Q: What does r²SCAN give for tetragonal RuSn<sub>2</sub> [I4/mcm] ((110)-plane biaxial strain: -1%)?
A: The electronic density of states near the Fermi level (within about 0.2 eV) is 0.610 states/eV per atom, the strain energy E<sub>s</sub> is 3.175 meV/atom and the mean in-plane normal stress in the tension-positive convention is -2.632 GPa.

Q: What does GGA-PBEsol give for orthorhombic WRuCu<sub>2</sub> [Amm2]?
A: The frequency of the lowest Γ-point optical mode (negative values denote imaginary frequencies) is 85.61 cm^-1, the electron-phonon coupling constant λ is 0.448 and the electron mean free path at room temperature is 3.603 nm.

Task: estimate the MN12-SX result for trigonal Ga<sub>3</sub>AlAs<sub>2</sub>Sb<sub>2</sub> [P3m1].
Answer: calculated direct gap E<sub>g</sub>,dir 0.180 eV

Task: estimate the GGA-PBEsol result for hexagonal ZnZr<sub>6</sub>Sn [P-6m2].
Answer: atomic volume 21 A^3/atom

Q: What does HSE give for LaMoN3 [Pmc21] (+1.6% uniaxial strain along [010])?
A: The calculated direct gap E<sub>g</sub>,dir is 2.335 eV.

Q: What does PET-OMat-S (machine-learned potential) give for trigonal CaCu<sub>2</sub>As<sub>2</sub> [P-3m1] (keeping the CaMn<sub>2</sub>As<sub>2</sub> lattice)?
A: The frequency of the lowest Γ-point optical mode (negative values denote imaginary frequencies) is 73.00 cm^-1.

Task: estimate the r²SCAN result for Zr2WGe2Si4 [C222] (on the lattice of Ta2WGe2Si4).
Answer: calculated VBM–CBM gap 0.0 eV

Q: What does DD-PBE0+SOC give for rhombohedral Ga<sub>4</sub>AlBN<sub>6</sub> [R3] (under 8 GPa pressure)?
A: The calculated direct gap E<sub>g</sub>,dir is 4.632 eV.